Computed values

## elemental silicon (Si), defect pair of interstitial chromium and aluminum at a substitutional site (Cr_i–Al_Si), charge 0, spin 5/2, about C3v symmetry, nucleus: Si with 4 Si at 2.35 to 2.36 Å, 4.5 Å from the atom with the most spin, mean of 6 alike
HSE06 results
spin density integrated over the atom's Voronoi cell: 0.009 electrons
site-projected net spin of s character (PAW sphere): 0.001 electrons
d-orbital spin population in the atom's PAW sphere: 0.001 electrons